Computed values

Within HSE06+D3(BJ), As substituting for Te (site 1 of 2) in Hf5S2Se6Te2 (P3m1) (1 in 6) is found to have a density of electronic states g(E) within roughly 0.4 eV on either side of the Fermi level of 0.081 states/eV per atom.
In substituting for Ge in Cu9Al2Ge (P4/mmm) (1 in 4) was studied in r2SCAN+rVV10, where its density of electronic states g(E) within roughly 0.4 eV on either side of the Fermi level equals 0.277 states/eV per atom.
ZnIr5Mg2B2 (#127) was studied in r²SCAN (remark: doubtful), where its density of electronic states g(E) within roughly 0.4 eV on either side of the Fermi level equals 0.336 states/eV per atom.
Within GGA-PBEsol, iridium replacing cobalt (next to 8 Co, 2 Nb and 2 W) in Co9WNbTi (#38) (1 of 18 replaced) (remark: doubtful: it relaxed to a cell whose proportions differ from the given one's by over 8%) is found to have a density of electronic states g(E) within roughly 0.4 eV on either side of the Fermi level of 1.030 states/eV per atom.